Computed values

r²SCAN gives an In atom (bonded to 7 O; 3.36 Å from the defect) at an O vacancy holding two H (charge +2; as one H on metal and a hydroxyl; the missing O was bonded to 1 In and 2 Ga; nearest metals Ga at 1.9 Å, In at 2.2 Å, Ga at 2.5 Å, Ga at 2.8 Å and Ga at 3.6 Å) in a-In-Ga-O (cation ratio In:Ga = 1:2) (remark: such values missed their lab check, which had only other elements; a learned potential made the glass) a quadrupole coupling C_Q of ¹¹⁵In of 274 MHz and a field-gradient asymmetry η of 0.46.
HSE06 on r²SCAN geometries predicts that a recoiling N atom in BN (hexagonal BN structure, bonded to 3 B, 192-atom cell at 0 K, at r2SCAN+rVV10's lattice, kicked along [1 -0.55 -0.45 -0.43], 45° from pointing at a bonded neighbour, on a line that passes 0.6 Å from the N atom 5.0 Å ahead, one trajectory after a recoil of 24.8 eV) (remark: not checked against measurements) has an energy stored in the relaxed damage of 9.43 eV.
DD-r²SCAN gives Sb on Si's site in Si2N2O (Cmc21) (net spin 0 μB at charge +1 and 1 μB at charge 0) (remark: such values missed their lab check) an emission width at 0 K (electron capture at charge +1) of 0.52 eV and an emission width at 0 K (hole capture at charge 0) of 0.63 eV.
rev-vdW-DF2 predicts that Rh(cyclo[CCH₂CH₂CHCHCH₂CH₂CH]) adsorbed at the (100) face of Rh has a net Bader charge on the adsorbate of -0.06 e, a work function change on adsorption (one adsorbate per 1.16 nm²) of -1.05 eV and a highest harmonic wavenumber of the adsorbate of 3022 cm-1.
r²SCAN predicts that the complex formed by a Ge dopant on a La site and the O vacancy in hexagonal La₂O₃ (P3̄m1) (defect charge -1, O site with CN = 4, host d(O–La) = 2.37–2.45 Å) (remark: such values missed their lab check, which had only other elements) has an initial-state La 3d binding-energy shift from the perfect crystal (one atom 2.8 Å from the defect's centre) of -0.12 eV, an initial-state La 3d binding-energy shift from the perfect crystal (one atom 3.1 Å from the defect's centre) of -0.03 eV, an initial-state La 3d binding-energy shift from the perfect crystal (one atom 3.2 Å from the defect's centre) of -0.01 eV, an initial-state La 3d binding-energy shift from the perfect crystal (one atom 3.4 Å from the defect's centre) of -0.02 eV, an initial-state La 3d binding-energy shift from the perfect crystal (one atom 3.9 Å from the defect's centre) of -0.13 eV and an initial-state La 3d binding-energy shift from the perfect crystal (one atom 4.3 Å from the defect's centre) of 0.00 eV.
r²SCAN molecular dynamics gives the recoil ejection of Cl from the surface of (100) germanium substrate, originally bare with buckled dimers in a p(2×2) pattern, that has taken up 1.6 × 10¹⁴ Cl atoms cm⁻² (primary knock-on atom Cl in the topmost position, 1 Cl–Ge bond to the slab, directed along the normal toward vacuum, 1.28 nm² cell, 0 K) (remark: not checked against measurements) an outward kinetic energy left to the Cl once it has escaped (estimated after a recoil of 4.011 eV) of 0.11 eV and an outward kinetic energy left to the Cl once it has escaped (estimated after a recoil of 5.355 eV) of 1.57 eV.
r²SCAN predicts that Mn on Ga's site next to Si on Ga's site in wurtzite GaN (P63mc) (charge +1, Cs symmetry, local vibrational mode: the highest of 8, mainly a stretch of N-Si) has an isotope shift of the harmonic wavenumber (³⁰Si in place of ²⁸Si at the defect's Si) of -5.3 cm-1 and an isotope shift of the harmonic wavenumber (¹⁵N in place of ¹⁴N at an N 1.75 Å from the defect's Si) of -17.9 cm-1.
RPBE gives RhAl intermetallic (Pm3̄m) ([111] tensile deformation with full transverse and shear relaxation) a true tensile stress (at 1% tensile strain) of 2.50 GPa, a true tensile stress (at 2.5% tensile strain) of 5.77 GPa, a true tensile stress (at 5% tensile strain) of 10.0 GPa, a true tensile stress (at 7.5% tensile strain) of 13.2 GPa, a true tensile stress (at 10% tensile strain) of 15.5 GPa and a true tensile stress (at 12.5% tensile strain) of 17.0 GPa.
LAK on r²SCAN geometries predicts that an O atom (bonded to 4 Zn; 3.48 Å from the defect) at interstitial H (charge -1; as H on metal; nearest metals Zn at 1.6 Å, Zn at 1.8 Å, Ga at 2.5 Å, Zn at 3.1 Å and Zn at 3.3 Å) in amorphous In-Ga-Zn-O (In:Ga:Zn = 1:3:6) (remark: such values missed their lab check; a learned potential made the glass; usually not the lowest form at this charge) has a quadrupole coupling C_Q of ¹⁷O of 0.97 MHz.
r²SCAN+rVV10//rev-vdW-DF2 predicts that Co(CO)4 adsorbed on Co/Si-terminated CoSi(100) precovered with 13.7 Si per nm² (1.17 nm² cell) (remark: the same calculation in rev-vdW-DF2 missed its lab check on clean surfaces; the surface itself rearranges; the slab's lower magnetic state isn't used) has an adsorption energy (negative if bound) of -2.41 eV.
transition-state theory with Eckart tunneling on ωB97M-V//ωB97X-D3(BJ) predicts that the gas-phase protolysis TiF4 + CH3CH2OH → Ti(CH3CH2O)F3 + HF (remark: this method missed its lab check on rates) has a log10 of the reaction probability per collision (100 °C, high-pressure limit) of -7.2, a log10 of the reaction probability per collision (200 °C, high-pressure limit) of -6.8, a log10 of the reaction probability per collision (300 °C, high-pressure limit) of -6.5 and a log10 of the reaction probability per collision (400 °C, high-pressure limit) of -6.3.
optB88-vdW gives tungsten selenide (WSe₂) (P6₃/mmc) (2H, relaxed (pure) shear in the (0001)[21̄1̄0] system) a true shear stress (at 1.4% shear strain) of 0.16 GPa, a true shear stress (at 3.5% shear strain) of 0.39 GPa, a true shear stress (at 5.2% shear strain) of 0.48 GPa, a true shear stress (at 6.1% shear strain) of 0.50 GPa, a true shear stress (at 7% shear strain) of 0.52 GPa and a true shear stress (at 7.9% shear strain) of 0.50 GPa.
DD-r²SCAN predicts that a W dopant on an Al site in α-Al₂O₃ (spin-polarized, total moment 0 μB at charge state +3 and 1 μB at charge state +2) (remark: a lower state was found; such values missed their lab check) has an emission width at 0 K (hole capture at charge +2) of 0.75 eV.
r²SCAN predicts that fluorine interfacial diffusion at the coincidence-lattice interface of Ru(0001) against Ti-terminated TiN(111) (periodic interface cell with 16:13 surface cells, 13.9° between the lattices, TiN strain 0.3% × 0.3%) (remark: this method missed its lab check; an idealized interface) has a segregation energy from its most stable site in bulk Ru (negative if bound) of -3.58 eV.
optB88-vdW on rev-vdW-DF2 geometries gives an ordered monolayer of the phosphonic acid C4H11O3P (R-PO(OH)2 → RPO3H* + H*, R = butyl, H* on a surface anion) on bare tetragonal SrTiO3(001), TiO2-ended (2.2 molecules/nm², 2 per cell) (remark: this kind of calculation missed its lab check; such changes were mostly too negative) a change in work function on coating (the step in the vacuum level, with no band bending) of -0.66 eV.
PBEsol on HSE06 geometries gives Ga on Si's site next to interstitial Cu in α-quartz SiO2 (P3221) (charge -1, spin 1/2, about C1 symmetry, nucleus: Ga with 4 O at 1.77 to 1.85 Å, part of the defect, 2.82 Å from the atom with the most spin) (remark: this charge is never the stable one) a quadrupole coupling eQVzz/h of ⁶⁹Ga of 25.5 MHz and a net spin on the atom (in its Voronoi cell) of 0.003 electrons.
transition-state theory on r²SCAN+rVV10 predicts that the reaction O-H* + GaCl3 → O-GaCl2* + HCl (first ligand exchange) on amorphous InGaZnO₄ with a surface OH density of 6.9 nm⁻² (periodic cell with a 1.16 nm² cross section) (remark: this method missed its lab check on barriers; one patch of a glass that a learned potential made; the products lie above the transition state) has a log10 of the rate constant of crossing the barrier in s⁻¹ (from the adsorbed state, 100 °C) of -3.9, a log10 of the rate constant of crossing the barrier in s⁻¹ (from the adsorbed state, 200 °C) of -0.4, a log10 of the rate constant of crossing the barrier in s⁻¹ (from the adsorbed state, 300 °C) of 1.9 and a log10 of the rate constant of crossing the barrier in s⁻¹ (from the adsorbed state, 400 °C) of 3.5.
LC-ωPBE-D3(BJ)/SMD//B3LYP-D4 gives the aqueous SiH₃-GeH₃ + HF + H₃O⁺ reaction (Si–Ge cleavage, SiGe cluster model) (direct reaction with 1 M pre-associated etchant without forming an adduct, 3 extra explicit solvent waters) (remark: this method missed its lab check) a Gibbs energy of the reactant complex relative to the separated reactants (25 °C) of 27.5 kJ/mol, a Gibbs energy of the transition state relative to the separated reactants (Si-F forms, Si-Ge breaks and 3 H transfers, 25 °C) of 133.8 kJ/mol and a Gibbs energy of the product complex relative to the separated reactants (25 °C) of -46.6 kJ/mol.
rev-vdW-DF2 predicts that COH adsorbed on Al-terminated D023-ZrAl3(110) has a shortest bond from adsorbate C to surface Al of 2.04 Å, a shortest bond from adsorbate C to surface Zr of 2.19 Å, a shortest bond from adsorbate O to surface Al of 2.00 Å, a C-O bond length within the adsorbate of 1.50 Å and a O-H bond length within the adsorbate of 0.99 Å.
LAK on r²SCAN geometries gives a Ga atom (bonded to 5 O; 3.51 Å from the defect) at an O vacancy holding one H (charge -1; as H on metal; the missing O was bonded to 2 Ga and 1 Zn; nearest metals Ga at 1.6 Å, Zn at 1.8 Å, Ga at 3.1 Å, Zn at 3.4 Å and Ga at 3.5 Å) in a-Ga-Zn-O (cation ratio Ga:Zn = 2:1) (remark: such values missed their lab check; a learned potential made the glass; metals trap two of the electrons) a quadrupole coupling C_Q of ⁷¹Ga of -14.9 MHz.
rev-vdW-DF2 predicts that CH₄ on Ir(100) has a C-H bond length within the adsorbate of 1.10 Å.
RPBE on r²SCAN geometries predicts that a Bi dopant on a C site in tungsten carbide (WC) (P6̄m2) (remark: not checked against measurements) has a solution energy (against bulk Bi and diamond) of 11.49 eV.
r²SCAN+rVV10 gives the band of the O-H stretch of hydrogen-bonded OH bonded to Si (7 modes per cell) at the reacting site before the step O-H* + Hf(NMe2)4 → O-Hf(NMe2)3* + HNMe2 on 4H-SiC(0001) with 1 ML of OH atop the surface Si atoms (lateral cell size 1.0 nm²) (remark: an idealized termination) a harmonic wavenumber (intensity-weighted mean) of 3645 cm-1 and a harmonic wavenumber with D in place of H of 2653 cm-1.
transition-state theory on r²SCAN+rVV10 gives the reaction Ge-O + NH3 → Ge-NH2 + H-O of one molecule with one Ge-O bond in amorphous-phase GeO₂ (one site chosen for a low-lying TS, d(Ge–O) = 1.77 Å, ∠Ge–O–Ge = 114°, 4 O on the attacked Ge, 2 Ge on the leaving O) (remark: not checked against measurements; a learned potential made the glass; no tunnelling or back reaction) a log10 of the prefactor in s⁻¹ (including the zero-point term, 25 °C) of 14.0, a log10 of the rate constant in s⁻¹ (once the molecule is beside the bond, 400 °C) of 8.8, a log10 of the rate per bond in s⁻¹ (in equilibrium with the gas at 1 bar, 400 °C) of 4.9, a log10 of the prefactor in s⁻¹ (including the zero-point term, 400 °C) of 13.4, a log10 of the rate constant in s⁻¹ (once the molecule is beside the bond, 900 °C) of 10.6 and a log10 of the rate per bond in s⁻¹ (in equilibrium with the gas at 1 bar, 900 °C) of 4.8.
ωB97M-V/SMD//B3LYP-D4 with no outer waters gives the aqueous [Hf(C₄H₅NO₄)(OH)₂(H₂O)₃] complex (dodecahedral, singlet, ligand bound by 1 amine N and 2 carboxyl O; ligand, in any protonation state: iminodiacetate) a HOMO energy of -10.002 eV, a LUMO energy (may be a diffuse state) of 0.603 eV, a continuum solvation energy of -242.2 kJ/mol and a dipole moment of 10.70 D.
ωB97M-V/SMD//B3LYP-D4 predicts that the ZrF₃-NH₂ + HF/H₃O⁺ reaction (aq, Zr–N cleavage, cluster model of oxidized Zr nitride surface) (3 more waters included explicitly, 1 mol dm⁻³ etchant with its components already associated, metal first takes up the new ligand) (remark: this method missed its lab check; the metal has fewer neighbors than in many solids, so may react far more easily than its film; the metal may hold too few waters; ωB97M-V's barriers on metals are below measured ones) has a Gibbs energy barrier at 25 °C (largest rise from the reactants or any minimum reached first) of 51.8 kJ/mol and a log10 of the Eyring rate per bond in s⁻¹ (25 °C, 1 mol/L of preassociated etchant) of 3.7.
r²SCAN on HSE06 geometries predicts that a Cu dopant on an Y site in C-type Y₂O₃ (charge -1, spin 1/2, on the Y site with 6 O at a mean 2.28 Å, about C1 symmetry, nucleus: Cu with 4 O at 1.96 to 2.13 Å, part of the defect and with the most spin) (remark: not checked against measurements) has a quadrupole coupling eQVzz/h of ⁶³Cu of 68.2 MHz.
detailed balance with unit sticking on r²SCAN+rVV10//rev-vdW-DF2 predicts that Ru(CO)₅ on Ru(0001) (remark: the same calculation in rev-vdW-DF2 missed its lab check on binding energies; a ligand is bound by another atom than usual; some starts fell apart, so it may be short-lived) has a log10 of the desorption rate constant in s⁻¹ (200 °C) of -37.0, a log10 of the desorption rate constant in s⁻¹ (300 °C) of -27.1 and a log10 of the desorption rate constant in s⁻¹ (400 °C) of -20.2.
r²SCAN+rVV10 gives polar Pca2₁ ZrO₂ containing Sc on 12.5% of cation sites together with compensating O-site vacancies on 3.12% of O sites ((001) epitaxial film, +2% biaxial strain, alloy modeled by one Zr₂₈Sc₄O₆₂ SQS) (remark: the polar phase is strongly distorted) a density of 5.561 g/cm³ and an effective polar phonon frequency of 264 cm-1.
r²SCAN+rVV10 predicts that the band of the rock of BH2 bonded to C and Si (mixed with the antisymmetric Si-C stretch of C bonded to B and three Si; one mode per cell) at the reacting site after the step BH3(g) → BH2* + H* (at the two atoms of one dimer (bare Si and bare C)) on clean Si(001)-2×1 (2.4 nm² cell) (remark: the product may have lower forms) has a harmonic wavenumber of 897 cm-1 and a harmonic wavenumber with D in place of H of 772 cm-1.
rev-vdW-DF2 gives a ferromagnetic Ni(100) slab with one Ga-for-Ni substitution 5.2 Å below the surface (remark: this method missed its lab check on pure metals) a substitution energy (Ga taken from gaseous GaH3 minus 3/2 H2, Ni returned to ferromagnetic solid Ni) of -2.53 eV.
r²SCAN gives a N dopant on an O site in ordered Hf₀.₅Zr₀.₅O₂ (Pc) (O site, 2 Hf + 2 Zr neighbours at a mean 2.19 Å, net moment 0 μB at charge +7 and 1 μB at charge +6, metastable form at charge +6) (remark: it has rearranged away from the named sites; one charge is never the lowest (negative U); an unsure charge correction; a lower structure may be missing) a mass-weighted displacement ΔQ between the charge states (+7/+6) of 2.44 amu^½ Å and a largest displacement of an atom between the charge states (+7/+6) of 0.23 Å.